{"formula": "hexagonal HfNiP", "sg": "P-6m2", "case": "(0001)-plane biaxial strain: -2.4%", "xc": "DFT-PBEsol", "N(E) within ~0.2 eV of E_F [states/eV per atom]": 0.519, "mean Fermi velocity ⟨v_F⟩ [10⁵ m/s]": 4.592, "strain energy [meV atom⁻¹]": 21.64, "average in-plane normal stress (+ tensile, − compressive) [GPa]": -10.83}